First-principles data

MoO2Cl2 adsorbed on TiN(111), with a full layer of O in the places of the next N, and H on one O in three, coverage 1.08 per nm², intact / r²SCAN+rVV10 (remark: not checked against measurements; an idealized termination) / adsorption energy, negative when adsorption is favourable -1.23 eV
2×1-reconstructed clean Si(001), reaction SiH4(g) → SiH3* + H* (dissociative adsorption; SiH3 goes to the C atom and H to the Si atom) at the two atoms of one dimer (bare Si and bare C), surface cell area 2.36 nm² / r²SCAN+rVV10 (remark: not checked against measurements) / adsorption energy before reaction (negative if bound) -0.31 eV / E(product) − E(separated reactants) -2.21 eV
the gas-phase reaction Al(EtCp)(CH3)2 → Al(EtCp)(CH3) + CH3 / a collision-limit estimate on ωB97M(2)//PBE0-D3(BJ) with Lindemann falloff (remark: not checked against measurements) / log10 of an upper bound on the rate constant in s⁻¹ at 300 °C, in 100 Pa of N2 -11.6
a-InGaZnO4 (low density, 4.75 g/cc), Zn atom (bonded to 4 O at 1.90 to 2.17 Å), pristine structure from quench run 2 / r²SCAN with semicore states (remark: such values missed their lab check; a learned potential made the glass) / ⁶⁷Zn NMR quadrupolar coupling parameter C_Q 24.1 MHz
[Ni(OH)2(H2O)4] in aqueous solution, octahedral, S = 1 / ωB97M-V/SMD//B3LYP-D4 with no outer waters / E_HOMO -9.117 eV / LUMO energy (may be a diffuse state) 0.593 eV / continuum solvation energy -165.3 kJ/mol / dipole moment 2.62 D
N(CH3)2-covered Mo/Si-terminated tetragonal MoSi2(110), 1.25 nm² surface supercell / optB88-vdW//rev-vdW-DF2 (remark: not checked against measurements; a forced packing, past saturation) / adlayer formation energy per adsorbate at 6.4 nm⁻², from CH4(g), NH3(g) and H2(g) 1.88 eV
(111)-oriented bixbyite In2O3 with a clean surface, reaction In(acac)* + Hacac(g) → In(acac)2* + H* (on O) at a top In atom (originally bonded to 5 O), surface unit cell of 1.78 nm² / rev-vdW-DF2//r²SCAN+rVV10 (remark: not checked against measurements; a state may be metastable) / ΔE of ligand uptake -0.68 eV
SrMg2 Laves phase, DFT-r2SCAN optimised crystal structure / HSE06 + Boltzmann transport with a constant relaxation time (remark: the same calculation in r2SCAN missed its lab check on Hall coefficients for a constant mean free path) / low-field Hall coefficient R0 for H ∥ a at T = 295 K 9.00 ×10⁻¹⁰ m³/C / ordinary weak-field Hall coefficient at 295 K with the field along the c axis (negative for electron-like carriers) 3.23 ×10⁻¹⁰ m³/C / directional mean of the ordinary Hall coefficient for ωcτ ≪ 1 at 295 K (RH < 0 for electrons) 7.08 ×10⁻¹⁰ m³/C
bare Cu2O(111), ordered monolayer of the phosphonic acid C10H6F17O3P (R-PO(OH)2 → RPO3H* + H*, R = 1H,1H,2H,2H-perfluorodecyl, H* on a surface anion), 3.23 molecules per nm², 1 per cell / optB88-vdW on rev-vdW-DF2 geometries (remark: not checked against measurements; a non-stoichiometric surface may be more stable; includes a rearrangement of the surface) / grafting energy per molecule from the vapour onto the ungrafted surface (favourable when negative) -3.58 eV
tetragonal (P42/nmc) HfO2 with Mo on 12.5% of the cation sites and compensating vacancies on 6.25% of the cation sites, stress-free, one quasi-random Hf26Mo4O64 cell / DFT (r2SCAN) (remark: the same calculation in r2SCAN+rVV10 missed its lab check; the tetragonal cell is distorted, and is tetragonal only on average) / direction-averaged clamped-strain static permittivity 32.5 / lowest eigenvalue of the clamped static dielectric tensor 18.9 / intermediate principal static dielectric constant (strain-clamped) 33.7 / maximum principal value of the clamped static dielectric tensor (constant strain) 44.8
gas-phase reaction MgCp(OEt) → MgCp + OEt / a collision-limit estimate on ωB97M-V//PBE0-D3(BJ) (remark: not checked against measurements) / log₁₀ of the upper-bound high-pressure-limit rate coefficient in s⁻¹ at 200 °C -25.6 / log₁₀ of the upper-bound high-pressure-limit rate coefficient in s⁻¹ at 300 °C -17.9 / log₁₀ of the upper-bound high-pressure-limit rate coefficient in s⁻¹ at 400 °C -12.5
I⁻ production by DEA to gas-phase GeI4 with GeI3 as the neutral fragment / PBE0-D3(BJ)//ωB97X-D3(BJ) (remark: not checked against measurements) / 0 K thermochemical limit for the reaction -0.69 eV
isolated Zr⁰–Pb⁰ atom pair, lowest potential curve found, separated-atom asymptote set to zero / scalar-relativistic Hartree-Fock (remark: not checked against measurements) / interaction potential at an internuclear distance of 0.35 Å 11021.4 eV / interaction potential at an internuclear distance of 0.4 Å 7595.8 eV / interaction potential at an internuclear distance of 0.45 Å 5316.5 eV / interaction potential at an internuclear distance of 0.5 Å 3807.0 eV / interaction potential at an internuclear distance of 0.6 Å 2103.8 eV / interaction potential at an internuclear distance of 0.7 Å 1240.3 eV
formation of [WO(O2)2(H2O)2] from [WO(O2)(OH)2(H2O)2] and H2O2 in aqueous solution with release of 2 H2O, ligand, in any protonation state: peroxide / ωB97M-V/SMD//B3LYP-D4 with 12 explicit outer waters plus a DLPNO-CCSD(T) correction found without them (remark: not checked against measurements, and ωB97M-V/SMD's mean absolute error on binding constants is 1.8 log units) / log_10 K (25 °C) 5.3
CCHC* on Ni(111) / r²SCAN+rVV10//rev-vdW-DF2 (remark: the same calculation in rev-vdW-DF2 missed its lab check) / E_form using CH4 gas and H2 gas as references 4.84 eV
amorphous HfO2 with 6.7 OH per nm², tetrakis(tert-butoxo)hafnium adsorbed on a full inhibitor layer of ethanol (bound by EtOH + OH* → C2H5O* + H2O; 5.9 per nm²), 1.19 nm² cell / HSE06-D3(BJ)//r²SCAN+rVV10 (remark: not checked against measurements; crowded by its periodic images; one patch of a glass that a learned potential made) / molecular adsorption energy (negative if bound) -1.10 eV